Calculated properties

| Formula | Symmetry | Method | Remark | ΔEf [eV/atom] |
|---|---|---|---|---|
| tetragonal Ce₂Co₂TiGeH₂ | #99 | SevenNet-l3i5 (machine-learned potential) | - | -0.41 |
| monoclinic Zr₃Pt₂Ni | #11 | DFT-PBEsol | - | -0.88 |
| Rb2NbBr6 | Fm-3m | DFT-PBEsol | - | -1.45 |
| Ag4Ga4S6TeSe | P1 | optB88-vdW | doubtful: it includes the strain energy of another functional's geometry | -0.57 |